According to derived from HSE06, and from the study of self-trapping (r2SCAN, with the carrier's self-interaction removed), with any spin-orbit correction, Cs<sub>8</sub>(N<sub>3</sub>)<sub>7</sub>(OH) (Pmm2) has a calculated energy gap, corrected for any spin-orbit coupling, minus the depth of the self-trapped hole (STH) state measured from the VBM of 2.45 eV. According to derived from HSE06, and from the study of self-trapping (r2SCAN, with the carrier's self-interaction removed), with any spin-orbit correction, SrCa<sub>2</sub>(O<sub>2</sub>)<sub>3</sub> (C2/c) has a calculated energy gap, corrected for any spin-orbit coupling, minus the depth of the self-trapped hole (STH) state measured from the VBM of 2.83 eV.